DFT results

θ-aluminum(III) oxide, Mg_Al–N_O pair, charge +1, spin 1/2, on the O site with 3 Al at a mean 1.83 Å and the Al site with 6 O at a mean 1.93 Å, about C1 symmetry, nucleus: Mg with 5 O at 1.94 to 2.08 Å, part of the defect, 2.75 Å from the atom with the most spin | r2SCAN on HSE06 geometries (remark: the isotropic part lacks core polarization) | isotropic ²⁵Mg hyperfine coupling a: 0.22 MHz | axial ²⁵Mg hyperfine coupling b (A∥ = a + 2b): -0.32 MHz
MgO in Fm-3m, B on Mg's site next to F on O's site, charge +1, spin 1/2, about Cs symmetry, nucleus: Mg with 6 O at 2.04 to 2.11 Å and 1 B at 2.54 Å, 2.54 Å from the atom with the most spin, mean of 2 alike | PBEsol on HSE06 geometries (remark: the isotropic part lacks core polarization) | isotropic ²⁵Mg hyperfine coupling a: -6.38 MHz | axial ²⁵Mg hyperfine coupling b (A∥ = a + 2b): -0.14 MHz
c-boron nitride, Mg_B, charge 0, spin 1/2, about C3v symmetry, nucleus: Mg with 4 N at 1.82 to 1.87 Å, part of the defect, 1.87 Å from the atom with the most spin | r2SCAN on HSE06 geometries (remark: the isotropic part lacks core polarization) | isotropic ²⁵Mg hyperfine coupling a: 5.52 MHz | axial ²⁵Mg hyperfine coupling b (A∥ = a + 2b): -2.70 MHz
monoclinic hafnium(IV) oxide, Mg_Hf–Ta_Hf pair, charge 0, spin 1/2, about C1 symmetry, nucleus: Mg with 6 O at 2.01 to 2.25 Å, part of the defect, 2.16 Å from the atom with the most spin | r2SCAN on HSE06 geometries (remark: this charge is never the stable one; the isotropic part lacks core polarization) | isotropic ²⁵Mg hyperfine coupling a: 2.04 MHz | axial ²⁵Mg hyperfine coupling b (A∥ = a + 2b): -0.19 MHz